{"compound": "amorphous SiO2 with 4.1×10¹⁴ F atoms/cm²", "system": "etch step (*O)3SiF + H(g) → (*O)2SiHF + *O• (H• breaking the Si-O back bond, from the Si side), at a site where one Si atom starts bonded to F at 1.56, O at 1.61, O at 1.62, O at 1.63 Å, 1.45 nm² cell", "method": "transition-state theory on r2SCAN+rVV10", "remark": "this method missed its lab check on barriers; one patch of a glass that a learned potential made; one site of one small amorphous model; semilocal DFT tends to lower or remove radicals' barriers; the surface is metastable, as it has a lower form", "log10 of the rate per empty site in s⁻¹ for gas-phase reactant at 1 Torr crossing the barrier at 25 °C": -33.9, "log10 of the rate per empty site in s⁻¹ for gas-phase reactant at 1 Torr crossing the barrier at 250 °C": -17.1, "log10 of the rate per empty site in s⁻¹ for gas-phase reactant at 1 Torr crossing the barrier at 600 °C": -8.3}
{"compound": "β-Si3N4(0001) with 6.0 NH2 and 6.0 NH per nm²", "system": "etch step (*N)2SiF2 + HF(g) → (*N)SiF3 + *NH (HF breaking the Si-N back bond; once the site has reacted with 1 HF; the site also has a dative bond to *NH2), 1.50 nm² cell", "method": "transition-state theory on HSE06-D3(BJ)//r2SCAN+rVV10", "remark": "r2SCAN+rVV10 missed its lab check on barriers; a higher saddle may lie on the way", "log10 of the rate per empty site in s⁻¹ for gas-phase reactant at 1 Torr crossing the barrier at 250 °C": -1.9, "log10 of the rate per empty site in s⁻¹ for gas-phase reactant at 1 Torr crossing the barrier at 600 °C": -0.1, "log10 of the unimolecular rate constant in s⁻¹ at 25 °C, adsorbed state to transition state": -8.6, "log10 of the unimolecular rate constant in s⁻¹ at 250 °C, adsorbed state to transition state": 0.5, "log10 of the unimolecular rate constant in s⁻¹ at 600 °C, adsorbed state to transition state": 5.3}